tungsten diffusion along the CSL heterointerface of Mo(110) and Ta-terminated TaN(0001) in the WC structure, commensurate 15:14 interface supercell, rotated 0.4°, TaN strained 1.4%/-0.7%
functional: RPBE
remark: the same calculation in r2SCAN missed its lab check; an idealized interface
activation energy including any defect formation (along [-111]): 4.30 eV
activation energy including any defect formation (along [1-12]): 4.00 eV
activation energy in the easiest direction minus the bulk's: -0.21 eV
activation energy in the easiest direction minus the bulk's, plus the segregation energy: -0.23 eV

amorphous In-Ga oxide (In:Ga = 3:1), In atom (bonded to 5 O; 3.93 Å from the defect) at two interstitial H from a split H2 (charge 0; as one H on metal and a hydroxyl; the metals nearest to either H are In at 1.9 Å, In at 2.4 Å, Ga at 2.4 Å, In at 2.5 Å and In at 2.9 Å)
functional: HSE06 on r2SCAN geometries
remark: such values missed their lab check, which had only other elements; a learned potential made the glass
quadrupole coupling C_Q of ¹¹⁵In: 315 MHz

AlN:Ca,Ti (16.7 and 16.7 cat%, respectively), layered hexagonal structure with the layers fixed flat, εxx = εyy = -1% referred to the wurtzite phase's (0001) plane, one SQS realization, Al32Ca8Ti8N48
functional: r2SCAN+rVV10
mean Bader charge of Al: 2.51 e
mean Bader charge of Ca: 1.37 e
mean Bader charge of Ti: 2.02 e
mean Bader charge of N: -2.24 e

pristine Al(111) slab, band of the C-C stretch of CH bonded to two C (mixed with the bend of CH bonded to two C; the highest in wavenumber of 4 such; one mode per cell) at the reacting site after the step RuCp2 → Ru(C5H5)* + C5H5*, supercell cross-section 1.1 nm²
functional: rev-vdW-DF2
remark: such values missed their lab check in r2SCAN+rVV10; the product may have lower forms
harmonic wavenumber: 1434 cm-1

monoclinic zirconium dioxide, Cl–Sr defect pair (Cl(O)–Sr(Zr)), S = 1/2 center of charge -2 and roughly C1 symmetry, on the O site coordinated by 3 Zr at 2.09 Å on average
functional: PBEsol on HSE06 geometries
net spin on all the Cl atoms: 0.01 electrons
net spin on all the O atoms: 0.30 electrons
net spin on all the Sr atoms: 0.00 electrons
net spin on all the Zr atoms: 0.69 electrons

Fd-3m Si with [Se_Si] = 1.5×10²¹ cm⁻³ (3.12% of lattice sites), host at its undoped r2SCAN lattice constants, with an ordered array of neutral impurities
functional: r²SCAN
remark: not checked against measurements
computed change in the band gap from the dopants' lattice strain alone: 0.011 eV

ZrSi2 (zirconium disilicide) in Cmcm, interstitial Ru
functional: PBEsol on r2SCAN geometries
remark: not checked against measurements
solution energy (against bulk Ru): -0.67 eV

alpha-aluminum oxide in R-3c, interstitial Ni, net magnetization 1 μB (q = +3), 2 μB (q = +2)
functional: DD-r2SCAN
remark: the carrier changes its orbital on the way; such barriers missed their lab check, and real ones can be far lower
Marcus capture barrier (hole capture at charge +2): 0.04 eV

amorphous GaZnO_x (Ga/Zn = 1/2), O atom (neighbours Zn at 1.86 Å (which has 3 O), Ga at 1.87 Å (4 O), Ga at 1.97 Å (4 O); 2.21 Å from the defect) at an O vacancy (charge +2; the missing O was bonded to 1 Ga and 3 Zn; nearest metals Ga at 2.1 Å, Zn at 2.2 Å, Zn at 2.4 Å, Zn at 3.1 Å and Zn at 3.1 Å), smeared by 1 eV, energy axis anchored to the peak position measured for ZnO
functional: r2SCAN with a full core hole
remark: such values missed their lab check; a learned potential made the glass
onset of the O K-edge absorption (where the cross-section reaches 0.25 Mb): 532.32 eV
centroid of the O K-edge absorption (over 528 to 548 eV): 538.74 eV
peak energy of the O K-edge absorption (1st of 3 peaks): 533.9 eV
peak energy of the O K-edge absorption (2nd of 3 peaks): 535.7 eV
peak energy of the O K-edge absorption (3rd of 3 peaks): 543.3 eV

hafnon (hafnium silicate), B–vacancy defect pair (B(Si)–V(O)), charge +2, spin 1/2, about Cs symmetry, nucleus: B with 3 O at 1.34 to 1.41 Å, part of the defect, 1.41 Å from the atom with the most spin
functional: r2SCAN on HSE06 geometries
quadrupole coupling eQVzz/h of ¹¹B: 3.22 MHz
net spin on the atom (in its Voronoi cell): -0.020 electrons

amorphous Ga-Zn oxide (Ga:Zn = 5:1), O atom (bonded to 3 Ga; 2.58 Å from the defect) at an O vacancy (charge 0; the missing O was bonded to 3 Ga; nearest metals Ga at 1.5 Å, Ga at 1.6 Å, Ga at 2.8 Å, Ga at 3.1 Å and Ga at 3.7 Å)
functional: HSE06 on r2SCAN geometries
remark: such values missed their lab check; a learned potential made the glass
quadrupole coupling C_Q of ¹⁷O: 5.87 MHz

AlSb in F-43m, recoiling Al atom, bonded to 4 Sb, 144-atom cell at 0 K, kicked about 3° off [-1-1-1], 68° from pointing at a bonded neighbour, on a line that passes 2.3 Å from the Sb atom 4.6 Å ahead, one trajectory after a recoil of 24.8 eV
functional: r²SCAN
remark: not checked against measurements
potential energy over the perfect crystal's (at the trajectory's highest frame): 20.85 eV